Calculated properties

When Ti5RuFe4 (P4/mmm, no. 123) is calculated with DFT (LDA), the density of states within about 0.2 eV of the Fermi level is 0.366 states/eV per atom.

We ran DFT-PBEsol on a neutral Zn monovacancy in CdZnIn4O8 (R3m, no. 160) (56-atom supercell, elemental reference states) and found that its formation energy is 5.51 eV.

When ZrNi2Sn (P63/mmc, no. 194) is calculated with DFT (r2SCAN), the density of states within about 0.2 eV of the Fermi level is 0.652 states/eV per atom.

We ran DFT-PBEsol on Ti3Mo3Ge2Si (P-62m) and found that its volume is 15.1 Å³ per atom.

When a neutral Sb-on-Ga antisite (next to 4 Sb) in In2Ga2AsSb3 (Pm, no. 6) (32-atom supercell, elemental reference states) is calculated with hybrid DFT (HSE06) (remark: doubtful: it includes the strain energy of another functional's geometry), the formation energy is 2.06 eV.

We ran DFT (r2SCAN) on Mo on the Ta site in TiTaIr2 (P4/mmm, no. 123) (1 out of 8) and found that its substitution energy is 0.82 eV.

When Sr2ScAu4Ga3 (P-4m2, no. 115) is calculated with DFT-PBEsol, the density of states within about 0.4 eV of the Fermi level is 0.586 states/eV per atom.

When a neutral Rh-on-Pt antisite in FeRh2Pt (P4/mmm, no. 123) (periodic cell with 32 atoms) is calculated with DFT (r2SCAN), the mean outward shift of the defect site's first shell of neighbours is -0.015 Å and the largest shift of a host atom is 0.016 Å.

When InGaSSe (C2/m, no. 12) is calculated with DD-PBE0, the theoretical widest gap near the Fermi level is 1.724 eV and the theoretical gap between filled and empty levels is 1.724 eV.

When Ni substituting for Rh in ScHfIrRh (F-43m) (1 in 8) is calculated with MACE-MPA-0 (machine-learned potential), the substitution energy is 0.91 eV.

We ran MS0 on As on the Se site (next to 1 Nb and 2 Zr) in a sheet of Zr2NbSe6 (1 out of 18) (remark: doubtful) and found that its density of states within about 0.4 eV of the Fermi level is 0.332 states/eV per atom.

We ran DFT-PBEsol on a neutral Ti monovacancy in Ti2Nb3CN4 (P-6m2, no. 187) (40-atom supercell, elemental reference states) and found that its formation energy is 3.87 eV.

When Sc3Hf9Al22Ga2 (P1, no. 1) (far configuration) is calculated with DFT (r2SCAN) (remark: doubtful: the reference from which the result counts may be unsound), the interaction energy of the pair (negative for attraction) is -0.084 eV.

When a neutral Al monovacancy (next to 2 Al, 2 As and 4 P) in ordered AlP0.5As0.5 (C2/m, no. 12) (periodic cell with 32 atoms) is calculated with DFT-PBEsol (remark: doubtful), the density of states within about 0.4 eV of the Fermi level is 0.331 states/eV per atom.

When ordered InP0.25As0.75(10-10) (R-3m, no. 166) (3.4 Å thick film) is calculated with hybrid DFT (HSE06) (remark: doubtful), the density of states within about 0.2 eV of the Fermi level is 0.318 states/eV per atom.

When TiPdSi (Pnma, no. 62) is calculated with DFT (r2SCAN), the formation energy is -0.88 eV per atom.

We ran r2SCAN-L on a (100)-oriented film of TiNb2Ga2 (thickness ≈ 14 Å, indices referred to the ordered cell) (remark: doubtful: the cells may be in different spin or electronic states, so their differences needn't come from the stated change) and found that its work function is 3.87 eV.

When Ba2AlGa3Se8 (Pm) is calculated with PET-MAD-S 1.6 (machine-learned potential), the transverse speed of sound in a polycrystal is 1.941 km/s and the elastic Debye temperature is 208.2 K.

When the (100) surface of YZnNiGe2 (I-4m2) (4.0 Å film) is calculated with DFT-PBEsol, the work function is 4.11 eV.

When TiCoAl5 (P4/mmm, no. 123) is calculated with DFT (LDA), the density of states within about 0.4 eV of the Fermi level is 0.431 states/eV per atom.

We ran DFT-PBEsol on La on the Ba site in Ba2MgPd4In3 (C222, no. 21) (1 out of 6) and found that its density of states within about 0.4 eV of the Fermi level is 0.570 states/eV per atom.

When MgLaPd2(11-20) (R-3m, no. 166) (9.0 Å thick film) is calculated with DFT-PBEsol, the work function is 3.62 eV.

When SrAl3Si (I4mm, no. 107) is calculated with DFT-PBEsol, the density of states within about 0.4 eV of the Fermi level is 0.392 states/eV per atom.

We ran DFT (r2SCAN) on Ge substituting for As in BaRu2AsP (I4mm) (1 in 5) and found that its substitution energy is 0.74 eV.

When V2Ru3Ge2(11-20) (R3m, no. 160) (8.3 Å thick film) is calculated with HISS (remark: doubtful), the theoretical band gap is 0.32 eV.

We ran DFT-PBEsol on BaLaAgS3 (P21/m) and found that its volume is 24.3 Å³ per atom.

When Se on the S site in AgCu2TiS4 (I-42m, no. 121) (1 out of 16) is calculated with hybrid DFT (HSE06), the density of states within about 0.4 eV of the Fermi level is 0.537 states/eV per atom.

When a neutral Cd-on-Sn antisite in Cd2SnGeAs4 (I-42m) (32-atom cell, from the pure elements) is calculated with PET-OMat-S (machine-learned potential), the formation energy is 0.60 eV.

When Cd on the In site in ordered In0.25Al0.75N (Cmmm, no. 65) (1 out of 4) is calculated with r2SCAN-L (remark: doubtful: it includes the strain energy of another functional's geometry), the substitution energy is 1.86 eV.

When a neutral C monovacancy in Ta5CN4 (P-6m2, no. 187) (periodic cell with 40 atoms) is calculated with DFT-PBEsol, the density of states within about 0.4 eV of the Fermi level is 0.247 states/eV per atom.

We ran PET-OMat-S (machine-learned potential) on Sr2Te3Se3 (Cm) and found that its shear modulus (Hill average) is 8.80 GPa, its Young's modulus (Hill average) is 24.04 GPa, its highest zone-centre vibration of the computed cell is 189.9 cm⁻¹, its energy of mixing from SrTe3 and SrSe3 in the P-421m structure is -43.77 meV/atom, its Poisson's ratio (Hill average) is 0.365 and its longitudinal speed of sound in a polycrystal is 2.724 km/s.

When Y2CoZn(110) (P4/mmm, no. 123) (7.2 Å thick film) is calculated with DFT (r2SCAN), the magnetic moment is 0.17 μB per atom.